Computed values

## MIM structure with a monoclinic HfO2(010) dielectric, TiN(001) electrodes and 3.7 × 10¹⁴ cm⁻² of excess O, O atom (bonded to 2 Hf at 1.98 to 2.00 Å and 1 La at 2.21 Å; bonded to the added La; 2.4 Å into the monoclinic HfO2(010) from the electrode's outer plane) at La on Ti's site (0.5 Å outside the electrode's outer plane) in a stack
LAK ΔSCF on r2SCAN geometries results
remark: atoms' shifts narrowly missed their lab check; one small model of the interface; the oxide's binding energies are probably too high
EB(O 1s) relative to EF, calibrated to one measured peak: 530.43 eV

## hydroxyl-covered monoclinic HfO2(-111) with OH densities of 2.3 nm⁻² (terminal) and 2.3 nm⁻² (bridging), surface O atom (bonded to O and 3 Hf; 2.2 Å below the adsorbate-free surface's top heavy atom; one of 2 alike) beside reacted ClF3 (split into ClF2 (on Hf) and F (on Hf)), coverage 0.76 per nm²
r2SCAN ΔSCF on r2SCAN+rVV10 geometries results
remark: its lab check passed, but had no case like this; other products may be lower; less sure, as electrons probably drifted into a level that the hole pulls down
EB(O 1s) (adsorbate-free surface E_vac = 0, calibrated to one experimental line): 537.53 eV
ΔBE(O 1s) vs. the substrate peak: 2.32 eV
core-hole screening contribution to the O 1s BE shift relative to the substrate signal: 0.13 eV

## (101) surface of α-cristobalite SiO2 with a single-silanol density of 4.9 nm⁻², O atom (in C2H7O2Si; bonded to O and Si) of the adsorbed product of the step O-SiMe2(NMe2)* + H2O2 → O-SiMe2(OOH)* + HNMe2 (earlier: SiMe2(NMe2)2 binds at O-H and loses NMe2 as HNMe2), coverage 0.61 per nm²
r2SCAN ΔSCF on r2SCAN+rVV10 geometries results
remark: its lab check passed, but had no case like this; the product may have lower forms; less sure, as electrons probably drifted into a level that the hole pulls down
EB(O 1s) (adsorbate-free surface E_vac = 0, calibrated to one experimental line): 538.81 eV
ΔBE(O 1s) vs. the substrate peak: 0.84 eV
core-hole screening contribution to the O 1s BE shift relative to the substrate signal: -0.01 eV

## (2×2)-O/Ru(0001) (0.25 ML, hcp hollow), surface O atom (bonded to 3 Ru, and to Si of the adsorbate; 0.4 Å above the adsorbate-free surface's top heavy atom) beside reacted SiMe3Cl (split into C3H9Si (on O) and Cl (on Ru)), coverage 0.99 per nm²
RPBE ΔSCF on r2SCAN+rVV10 geometries results
remark: its lab check passed, but had no case like this; other products may be lower
EB(O 1s) (EF = 0, calibrated to one experimental line): 530.67 eV

## bare Si(100) p(2×2) surface with tilted dimers, O atom (bonded to C and Si, and to Si of the surface) of intact adsorbed Si(OEt)4, coverage 0.85 per nm²
r2SCAN ΔSCF on r2SCAN+rVV10 geometries results
remark: its lab check passed, but had no case like this; at best metastable, as a reacted form is lower
EB(O 1s) (adsorbate-free surface E_vac = 0, calibrated to one experimental line): 538.93 eV

## sandwich of non-crystalline Al2O3 between TiN(001) slabs (oxygen content raised by 5.2 atoms per nm²), added O atom (bonded to 5 Ti at 2.06 to 2.25 Å; in the electrode's outer plane) at O on N's site (in the electrode's outer plane) in a stack
LAK ΔSCF on r2SCAN geometries results
remark: atoms' shifts narrowly missed their lab check; one small model of the interface; the stack has a lower, rebuilt form; the oxide's binding energies are probably too high
EB(O 1s) relative to EF, calibrated to one measured peak: 530.62 eV

## Mo(110), with half a layer of O in threefold hollows (2×1), O atom (in C5O5W; bonded to C; O-C 1.15 Å; one of 3 alike) of reacted W(CO)6 (split into C5O5W (on Mo and O) and CO (on Mo)), coverage 0.89 per nm²
r2SCAN ΔSCF on r2SCAN+rVV10 geometries results
remark: its lab check passed, but had no case like this; other products may be lower
EB(O 1s) (EF = 0, calibrated to one experimental line): 532.52 eV

## clean NiSi(010) slab (Miller indices referred to the Pnma cell with b shortest), O atom (bonded to C; O-C 1.16 Å) of intact adsorbed Co(CO)3(NO), coverage 0.89 per nm²
PBEsol ΔSCF on r2SCAN+rVV10 geometries results
remark: its lab check passed, but had no case like this; the thin slab distorts; the surface is metastable, as it has a lower form; partly dissociated, with a bond stretched by over 18%; a bond of the surface opens
EB(O 1s) (EF = 0, calibrated to one experimental line): 531.78 eV

## hydroxylated (0001) surface of α-Al2O3 with a bridging OH density of 15.3 nm⁻², surface O atom (bonded to H and 2 Al, and to Sn of the adsorbate; donating 2 H bonds to O; level with the adsorbate-free surface's top heavy atom) beside intact adsorbed SnF4, coverage 0.73 per nm²
PBEsol ΔSCF on r2SCAN+rVV10 geometries results
remark: its lab check passed, but had no case like this; at best metastable, as a reacted form is lower; a bond of the surface opens
EB(O 1s) (adsorbate-free surface E_vac = 0, calibrated to one experimental line): 536.12 eV
ΔBE(O 1s) vs. the substrate peak: 1.78 eV

## orthorhombic Hf0.5Zr0.5O2 between W(001) electrodes with 6.0 more O per nm², O atom (bonded to 1 W at 1.85 Å and 1 Hf at 1.96 Å with an angle of 126°; 1.5 Å into the orthorhombic Hf0.5Zr0.5O2 from the electrode's outer plane that the polarization points away from) in a stack
r2SCAN ΔSCF results
remark: atoms' shifts narrowly missed their lab check; one small model of the interface; the stack has a lower, rebuilt form; the oxide's binding energies are probably too high
EB(O 1s) relative to EF, calibrated to one measured peak: 530.11 eV

## amorphous HfO2 capacitor with TaN(001) electrodes, mean line of the regular O atoms 3 to 5.5 Å from the metal in the amorphous HfO2 in a stack
LAK ΔSCF on r2SCAN geometries results
remark: one small model of the interface; the oxide's binding energies are probably too high
EB(O 1s) relative to EF, calibrated to one measured peak: 531.47 eV

## clean anatase TiO2(101), surface O atom (bonded to 2 Ti, and to Hf of the adsorbate; level with the adsorbate-free surface's top heavy atom; one of 2 alike) beside the adsorbed product of the step Hf(NMe2)4 → Hf(NMe2)3* + NMe2*, coverage 0.86 per nm²
HSE06 ΔSCF on r2SCAN+rVV10 geometries results
remark: its lab check passed, but had no case like this; the product may have lower forms
EB(O 1s) (adsorbate-free surface E_vac = 0, calibrated to one experimental line): 535.66 eV
ΔBE(O 1s) vs. the substrate peak: 0.02 eV

## adsorbate-free Rh(111), O atom (bonded to C; O-C 1.19 Å) of intact adsorbed dicobalt hexacarbonyl tert-butylacetylene, coverage 1.01 per nm²
RPBE ΔSCF on r2SCAN+rVV10 geometries results
remark: its lab check passed, but had no case like this; at best metastable, as a reacted form is lower
EB(O 1s) (EF = 0, calibrated to one experimental line): 531.22 eV

## bare RuAl(110) surface, O atom (in CO; bonded to C; one of 2 alike) of reacted W(CO)6 (split into C4O4W (on Al and Ru) and 2 × CO (on Ru)), coverage 1.00 per nm²
r2SCAN ΔSCF on r2SCAN+rVV10 geometries results
remark: its lab check passed, but had no case like this; other products may be lower
EB(O 1s) (EF = 0, calibrated to one experimental line): 531.64 eV

## bare Ta(110), O atom (in C2H5O; bonded to C, and to 3 Ta of the surface) of reacted EtOH (split into C2H5O (on Ta) and H (on Ta)), coverage 0.81 per nm²
PBEsol ΔSCF on r2SCAN+rVV10 geometries results
remark: other products may be lower
EB(O 1s) (EF = 0, calibrated to one experimental line): 532.48 eV

## (0001) surface of β-Si3N4 with NH2 and NH coverages of 6.0 and 6.0 nm⁻², O atom (in C6O6W; bonded to C; 5.8 Å above the adsorbate-free surface's top heavy atom) of reacted W(CO)6 (turned into C6H2NO6W (with NH2 from the slab, on Si)), coverage 0.67 per nm²
PBEsol ΔSCF on r2SCAN+rVV10 geometries results
remark: its lab check passed, but had no case like this; other products may be lower
EB(O 1s) (adsorbate-free surface E_vac = 0, calibrated to one experimental line): 536.72 eV